Simulation summary

* gaseous SnI3, name: tin triiodide: G0W0@ωB97X-D3(BJ)//ωB97X-D3(BJ) (remark: not checked against measurements) BE of occupied level 1 (levels counted from the highest, degeneracies grouped) 8.5 eV, BE of occupied level 2 (levels counted from the highest, degeneracies grouped) 9.8 eV, BE of occupied level 3 (levels counted from the highest, degeneracies grouped) 10.0 eV, BE of occupied level 4 (levels counted from the highest, degeneracies grouped) 10.4 eV, BE of occupied level 5 (levels counted from the highest, degeneracies grouped) 10.7 eV, BE of occupied level 6 (levels counted from the highest, degeneracies grouped) 11.1 eV
* gaseous SbH2, name: antimony dihydride: G0W0@ωB97X-D3(BJ)//ωB97X-D3(BJ) (remark: not checked against measurements) BE of occupied level 1 (levels counted from the highest, degeneracies grouped) 8.7 eV, BE of occupied level 2 (levels counted from the highest, degeneracies grouped) 10.2 eV, BE of occupied level 3 (levels counted from the highest, degeneracies grouped) 10.6 eV, BE of occupied level 4 (levels counted from the highest, degeneracies grouped) 12.3 eV, BE of occupied level 5 (levels counted from the highest, degeneracies grouped) 17.7 eV, BE of occupied level 6 (levels counted from the highest, degeneracies grouped) 18.6 eV
* gaseous Ga(allyl)Me2, name: (allyl)dimethylgallium: G0W0@ωB97X-D3(BJ)//ωB97X-D3(BJ) BE of occupied level 1 (levels counted from the highest, degeneracies grouped) 8.6 eV
* gaseous GaCp3, name: tris(cyclopentadienyl)gallium: G0W0@ωB97X-D3(BJ)//ωB97X-D3(BJ) BE of occupied level 1 (levels counted from the highest, degeneracies grouped) 8.2 eV
* gaseous Ni(C2H4)(CO)3, name: tricarbonyl(ethylene)nickel: G0W0@ωB97X-D3(BJ)//ωB97X-D3(BJ) (remark: not checked against measurements) BE of occupied level 1 (levels counted from the highest, degeneracies grouped) 7.9 eV, BE of occupied level 2 (levels counted from the highest, degeneracies grouped) 8.2 eV, BE of occupied level 3 (levels counted from the highest, degeneracies grouped) 9.0 eV, BE of occupied level 4 (levels counted from the highest, degeneracies grouped) 11.1 eV, BE of occupied level 5 (levels counted from the highest, degeneracies grouped) 13.3 eV, BE of occupied level 6 (levels counted from the highest, degeneracies grouped) 14.6 eV
* gaseous TeBr(NH2), name: amidobromotellurium: G0W0@ωB97X-D3(BJ)//ωB97X-D3(BJ) BE of occupied level 1 (levels counted from the highest, degeneracies grouped) 8.3 eV
* gaseous BBr3(OMe2), name: tribromo(dimethyl ether)boron: G0W0@ωB97X-D3(BJ)//ωB97X-D3(BJ) BE of occupied level 1 (levels counted from the highest, degeneracies grouped) 9.6 eV, BE of occupied level 2 (levels counted from the highest, degeneracies grouped) 10.0 eV, BE of occupied level 3 (levels counted from the highest, degeneracies grouped) 10.6 eV, BE of occupied level 4 (levels counted from the highest, degeneracies grouped) 11.0 eV, BE of occupied level 5 (levels counted from the highest, degeneracies grouped) 12.3 eV, BE of occupied level 6 (levels counted from the highest, degeneracies grouped) 12.8 eV
* gaseous GaMe2(OCH2CF3), name: dimethyl(2,2,2-trifluoroethoxo)gallium: G0W0@ωB97X-D3(BJ)//ωB97X-D3(BJ) BE of occupied level 1 (levels counted from the highest, degeneracies grouped) 10.3 eV
* gaseous Rh(CO)(N2), name: carbonyl(dinitrogen)rhodium: G0W0@ωB97X-D3(BJ)//ωB97X-D3(BJ) (remark: not checked against measurements) BE of occupied level 1 (levels counted from the highest, degeneracies grouped) 7.4 eV, BE of occupied level 2 (levels counted from the highest, degeneracies grouped) 8.1 eV, BE of occupied level 3 (levels counted from the highest, degeneracies grouped) 8.9 eV, BE of occupied level 4 (levels counted from the highest, degeneracies grouped) 9.2 eV, BE of occupied level 5 (levels counted from the highest, degeneracies grouped) 9.5 eV, BE of occupied level 6 (levels counted from the highest, degeneracies grouped) 9.9 eV
* gaseous MeCp, name: methylcyclopentadienyl radical: G0W0@ωB97X-D3(BJ)//ωB97X-D3(BJ) (remark: not checked against measurements) BE of occupied level 1 (levels counted from the highest, degeneracies grouped) 8.3 eV, BE of occupied level 2 (levels counted from the highest, degeneracies grouped) 8.4 eV, BE of occupied level 3 (levels counted from the highest, degeneracies grouped) 11.8 eV, BE of occupied level 4 (levels counted from the highest, degeneracies grouped) 12.5 eV, BE of occupied level 5 (levels counted from the highest, degeneracies grouped) 12.7 eV, BE of occupied level 6 (levels counted from the highest, degeneracies grouped) 12.9 eV
* gaseous SiMe(NEt2), name: (diethylamido)(methyl)silicon: G0W0@ωB97X-D3(BJ)//ωB97X-D3(BJ) BE of occupied level 1 (levels counted from the highest, degeneracies grouped) 8.1 eV, BE of occupied level 2 (levels counted from the highest, degeneracies grouped) 9.2 eV, BE of occupied level 3 (levels counted from the highest, degeneracies grouped) 11.4 eV, BE of occupied level 4 (levels counted from the highest, degeneracies grouped) 12.5 eV, BE of occupied level 5 (levels counted from the highest, degeneracies grouped) 12.7 eV, BE of occupied level 6 (levels counted from the highest, degeneracies grouped) 13.3 eV
* gaseous FeOF, name: fluorooxoiron: G0W0@ωB97X-D3(BJ)//ωB97X-D3(BJ) (remark: not checked against measurements; a ground state's spin is unsure) BE of occupied level 1 (levels counted from the highest, degeneracies grouped) 11.6 eV, BE of occupied level 2 (levels counted from the highest, degeneracies grouped) 11.7 eV, BE of occupied level 3 (levels counted from the highest, degeneracies grouped) 12.3 eV, BE of occupied level 4 (levels counted from the highest, degeneracies grouped) 13.8 eV, BE of occupied level 5 (levels counted from the highest, degeneracies grouped) 14.1 eV, BE of occupied level 6 (levels counted from the highest, degeneracies grouped) 15.3 eV
* gaseous Ru(CO)3, name: tricarbonylruthenium: G0W0@ωB97X-D3(BJ)//ωB97X-D3(BJ) (remark: not checked against measurements) BE of occupied level 1 (levels counted from the highest, degeneracies grouped) 7.8 eV, BE of occupied level 2 (levels counted from the highest, degeneracies grouped) 8.5 eV, BE of occupied level 3 (levels counted from the highest, degeneracies grouped) 9.0 eV, BE of occupied level 4 (levels counted from the highest, degeneracies grouped) 10.1 eV, BE of occupied level 5 (levels counted from the highest, degeneracies grouped) 14.4 eV, BE of occupied level 6 (levels counted from the highest, degeneracies grouped) 15.5 eV
* gaseous CrO2(OEt)2, name: diethoxodioxochromium: G0W0@ωB97X-D3(BJ)//ωB97X-D3(BJ) (remark: not checked against measurements) BE of occupied level 1 (levels counted from the highest, degeneracies grouped) 10.6 eV, BE of occupied level 2 (levels counted from the highest, degeneracies grouped) 11.3 eV, BE of occupied level 3 (levels counted from the highest, degeneracies grouped) 11.6 eV, BE of occupied level 4 (levels counted from the highest, degeneracies grouped) 11.7 eV, BE of occupied level 5 (levels counted from the highest, degeneracies grouped) 13.3 eV, BE of occupied level 6 (levels counted from the highest, degeneracies grouped) 13.6 eV
* gaseous Sn(acac), name: (acetylacetonato)tin: G0W0@ωB97X-D3(BJ)//ωB97X-D3(BJ) (remark: not checked against measurements) BE of occupied level 1 (levels counted from the highest, degeneracies grouped) 5.9 eV, BE of occupied level 2 (levels counted from the highest, degeneracies grouped) 9.2 eV, BE of occupied level 3 (levels counted from the highest, degeneracies grouped) 9.8 eV, BE of occupied level 4 (levels counted from the highest, degeneracies grouped) 10.3 eV, BE of occupied level 5 (levels counted from the highest, degeneracies grouped) 10.4 eV, BE of occupied level 6 (levels counted from the highest, degeneracies grouped) 12.2 eV
* gaseous TaF4(NHMe), name: tetrafluoro(methylamido)tantalum: G0W0@ωB97X-D3(BJ)//ωB97X-D3(BJ) (remark: not checked against measurements) BE of occupied level 1 (levels counted from the highest, degeneracies grouped) 10.7 eV, BE of occupied level 2 (levels counted from the highest, degeneracies grouped) 13.6 eV, BE of occupied level 3 (levels counted from the highest, degeneracies grouped) 14.6 eV, BE of occupied level 4 (levels counted from the highest, degeneracies grouped) 14.7 eV, BE of occupied level 5 (levels counted from the highest, degeneracies grouped) 15.0 eV, BE of occupied level 6 (levels counted from the highest, degeneracies grouped) 15.4 eV
* gaseous OSiMe3, name: trimethylsiloxyl radical: G0W0@ωB97X-D3(BJ)//ωB97X-D3(BJ) (remark: not checked against measurements) BE of occupied level 1 (levels counted from the highest, degeneracies grouped) 10.6 eV, BE of occupied level 2 (levels counted from the highest, degeneracies grouped) 10.9 eV, BE of occupied level 3 (levels counted from the highest, degeneracies grouped) 11.2 eV, BE of occupied level 4 (levels counted from the highest, degeneracies grouped) 11.5 eV, BE of occupied level 5 (levels counted from the highest, degeneracies grouped) 12.3 eV, BE of occupied level 6 (levels counted from the highest, degeneracies grouped) 12.6 eV
* gaseous Mo(allyl), name: (allyl)molybdenum: G0W0@ωB97X-D3(BJ)//ωB97X-D3(BJ) (remark: not checked against measurements) BE of occupied level 1 (levels counted from the highest, degeneracies grouped) 6.3 eV, BE of occupied level 2 (levels counted from the highest, degeneracies grouped) 7.0 eV, BE of occupied level 3 (levels counted from the highest, degeneracies grouped) 7.1 eV, BE of occupied level 4 (levels counted from the highest, degeneracies grouped) 7.3 eV, BE of occupied level 5 (levels counted from the highest, degeneracies grouped) 7.5 eV, BE of occupied level 6 (levels counted from the highest, degeneracies grouped) 8.5 eV
* gaseous ZnCl2(C2H4), name: dichloro(ethylene)zinc: G0W0@ωB97X-D3(BJ)//ωB97X-D3(BJ) BE of occupied level 1 (levels counted from the highest, degeneracies grouped) 11.0 eV
* gaseous HfCpCl3, name: trichloro(cyclopentadienyl)hafnium: G0W0@ωB97X-D3(BJ)//ωB97X-D3(BJ) (remark: not checked against measurements) BE of occupied level 1 (levels counted from the highest, degeneracies grouped) 10.0 eV, BE of occupied level 2 (levels counted from the highest, degeneracies grouped) 11.3 eV, BE of occupied level 3 (levels counted from the highest, degeneracies grouped) 11.7 eV, BE of occupied level 4 (levels counted from the highest, degeneracies grouped) 12.2 eV, BE of occupied level 5 (levels counted from the highest, degeneracies grouped) 12.7 eV, BE of occupied level 6 (levels counted from the highest, degeneracies grouped) 14.2 eV
* gaseous PI3, name: phosphorus triiodide: G0W0@ωB97X-D3(BJ)//ωB97X-D3(BJ) BE of occupied level 1 (levels counted from the highest, degeneracies grouped) 9.2 eV, BE of occupied level 2 (levels counted from the highest, degeneracies grouped) 9.5 eV, BE of occupied level 3 (levels counted from the highest, degeneracies grouped) 9.7 eV, BE of occupied level 4 (levels counted from the highest, degeneracies grouped) 10.6 eV, BE of occupied level 5 (levels counted from the highest, degeneracies grouped) 12.2 eV, BE of occupied level 6 (levels counted from the highest, degeneracies grouped) 13.0 eV
* gaseous ReO, name: rhenium monoxide: G0W0@ωB97X-D3(BJ)//ωB97X-D3(BJ) (remark: not checked against measurements; a ground state's spin is unsure; lacks the spin-orbit correction) BE of occupied level 1 (levels counted from the highest, degeneracies grouped) 8.0 eV, BE of occupied level 2 (levels counted from the highest, degeneracies grouped) 8.6 eV, BE of occupied level 3 (levels counted from the highest, degeneracies grouped) 9.5 eV, BE of occupied level 4 (levels counted from the highest, degeneracies grouped) 10.5 eV, BE of occupied level 5 (levels counted from the highest, degeneracies grouped) 12.9 eV, BE of occupied level 6 (levels counted from the highest, degeneracies grouped) 13.6 eV
* gaseous HfH3Cl, name: chlorotrihydridohafnium: G0W0@ωB97X-D3(BJ)//ωB97X-D3(BJ) (remark: not checked against measurements) BE of occupied level 1 (levels counted from the highest, degeneracies grouped) 11.3 eV, BE of occupied level 2 (levels counted from the highest, degeneracies grouped) 12.3 eV, BE of occupied level 3 (levels counted from the highest, degeneracies grouped) 12.7 eV, BE of occupied level 4 (levels counted from the highest, degeneracies grouped) 13.8 eV, BE of occupied level 5 (levels counted from the highest, degeneracies grouped) 25.0 eV
* gaseous Ta(OMe)3, name: trimethoxotantalum: G0W0@ωB97X-D3(BJ)//ωB97X-D3(BJ) (remark: not checked against measurements) BE of occupied level 1 (levels counted from the highest, degeneracies grouped) 5.6 eV, BE of occupied level 2 (levels counted from the highest, degeneracies grouped) 10.8 eV, BE of occupied level 3 (levels counted from the highest, degeneracies grouped) 11.4 eV, BE of occupied level 4 (levels counted from the highest, degeneracies grouped) 15.5 eV, BE of occupied level 5 (levels counted from the highest, degeneracies grouped) 15.6 eV, BE of occupied level 6 (levels counted from the highest, degeneracies grouped) 16.0 eV
* gaseous AlMe(acac), name: (acetylacetonato)(methyl)aluminium: G0W0@ωB97X-D3(BJ)//ωB97X-D3(BJ) (remark: not checked against measurements) BE of occupied level 1 (levels counted from the highest, degeneracies grouped) 6.4 eV, BE of occupied level 2 (levels counted from the highest, degeneracies grouped) 9.5 eV, BE of occupied level 3 (levels counted from the highest, degeneracies grouped) 10.2 eV, BE of occupied level 4 (levels counted from the highest, degeneracies grouped) 10.6 eV, BE of occupied level 5 (levels counted from the highest, degeneracies grouped) 10.8 eV, BE of occupied level 6 (levels counted from the highest, degeneracies grouped) 12.4 eV
* gaseous Si(GeH3)(NMe2)3, name: tris(dimethylamino)(germyl)silane: G0W0@ωB97X-D3(BJ)//ωB97X-D3(BJ) BE of occupied level 1 (levels counted from the highest, degeneracies grouped) 8.0 eV, BE of occupied level 2 (levels counted from the highest, degeneracies grouped) 8.7 eV, BE of occupied level 3 (levels counted from the highest, degeneracies grouped) 10.3 eV, BE of occupied level 4 (levels counted from the highest, degeneracies grouped) 11.6 eV, BE of occupied level 5 (levels counted from the highest, degeneracies grouped) 12.3 eV, BE of occupied level 6 (levels counted from the highest, degeneracies grouped) 13.1 eV
* gaseous MoCl5(SH), name: pentachloro(sulfanyl)molybdenum: G0W0@ωB97X-D3(BJ)//ωB97X-D3(BJ) (remark: not checked against measurements) BE of occupied level 1 (levels counted from the highest, degeneracies grouped) 10.4 eV, BE of occupied level 2 (levels counted from the highest, degeneracies grouped) 10.9 eV, BE of occupied level 3 (levels counted from the highest, degeneracies grouped) 11.1 eV, BE of occupied level 4 (levels counted from the highest, degeneracies grouped) 11.5 eV, BE of occupied level 5 (levels counted from the highest, degeneracies grouped) 11.8 eV, BE of occupied level 6 (levels counted from the highest, degeneracies grouped) 12.5 eV
* gaseous Ga(OAc)3, name: tris(acetato)gallium: G0W0@ωB97X-D3(BJ)//ωB97X-D3(BJ) BE of occupied level 1 (levels counted from the highest, degeneracies grouped) 11.0 eV
* gaseous TaEtCl3, name: trichloro(ethyl)tantalum: G0W0@ωB97X-D3(BJ)//ωB97X-D3(BJ) (remark: not checked against measurements) BE of occupied level 1 (levels counted from the highest, degeneracies grouped) 7.1 eV, BE of occupied level 2 (levels counted from the highest, degeneracies grouped) 10.4 eV, BE of occupied level 3 (levels counted from the highest, degeneracies grouped) 11.8 eV, BE of occupied level 4 (levels counted from the highest, degeneracies grouped) 12.2 eV, BE of occupied level 5 (levels counted from the highest, degeneracies grouped) 12.5 eV, BE of occupied level 6 (levels counted from the highest, degeneracies grouped) 12.9 eV
* gaseous Hf(OEt)3, name: triethoxohafnium: G0W0@ωB97X-D3(BJ)//ωB97X-D3(BJ) (remark: not checked against measurements) BE of occupied level 1 (levels counted from the highest, degeneracies grouped) 6.1 eV, BE of occupied level 2 (levels counted from the highest, degeneracies grouped) 10.0 eV, BE of occupied level 3 (levels counted from the highest, degeneracies grouped) 10.2 eV, BE of occupied level 4 (levels counted from the highest, degeneracies grouped) 10.6 eV, BE of occupied level 5 (levels counted from the highest, degeneracies grouped) 10.6 eV, BE of occupied level 6 (levels counted from the highest, degeneracies grouped) 13.3 eV
* gaseous WCpH, name: (cyclopentadienyl)hydridotungsten: G0W0@ωB97X-D3(BJ)//ωB97X-D3(BJ) (remark: not checked against measurements) BE of occupied level 1 (levels counted from the highest, degeneracies grouped) 6.1 eV, BE of occupied level 2 (levels counted from the highest, degeneracies grouped) 7.1 eV, BE of occupied level 3 (levels counted from the highest, degeneracies grouped) 7.2 eV, BE of occupied level 4 (levels counted from the highest, degeneracies grouped) 9.9 eV, BE of occupied level 5 (levels counted from the highest, degeneracies grouped) 10.1 eV, BE of occupied level 6 (levels counted from the highest, degeneracies grouped) 10.3 eV
* gaseous AlMe3, name: trimethylaluminium (TMA): G0W0@ωB97X-D3(BJ)//ωB97X-D3(BJ) BE of occupied level 1 (levels counted from the highest, degeneracies grouped) 10.1 eV